| Crystal | Symmetry | Theory | Wire-grid extinction ratio at 365 nm [dB] |
|---|---|---|---|
| Ta2W3Si10 | C2/m | Meep, on r2SCAN | 53.1 |